Simulation summary

AlCu2Ag in R-3m, #166 was studied in r²SCAN, where its density of states within about 0.2 eV of the Fermi energy equals 0.265 states/eV per atom. Within rev-vdW-DF2, Mo3WSe8 in Pmm2, #25 (+0.75% biaxial strain in the (010) plane) is found to have a V/N of 20.8 Å³ per atom. Zn2SSe in P3m1, #156 was studied in Stillinger-Weber (force field), where its V/N equals 21.4 Å³ per atom. TiZrBa2O6 in Fm-3m, #225 (+1% uniaxial strain along [110]) was studied in rigid-ion Morse (force field) (remark: without LO-TO splitting), where its highest-frequency Γ mode without LO–TO splitting equals 850 cm^-1. Within GGA-PBEsol, InAl3N4 in Cm, #8 (+1.5% uniaxial strain along [010]) is found to have a ΔE vs. the undeformed cell of 2.016 meV per atom and a σ_uniaxial (tensile > 0) of 3.776 GPa. GaNa2 in I4/mcm, #140 was studied in GGA-PBE, where its D_calc equals 2.301 g/cc, its mean NN distance equals 3.053 Å, its a-axis lattice constant equals 7.903 Å, its unit-cell edge length c equals 5.348 Å and its average Ga-site bond length (10 nearest neighbors) equals 3.129 Å. AlCuCoTi in P4mm, #99 was studied in GGA-PBEsol, where its formation enthalpy equals -0.36 eV per atom. HfAl2SrO6 in R32, #155 was studied in GGA-PBEsol (remark: doubtful), where its mh* (harmonic average over directions) equals 1.935 m₀.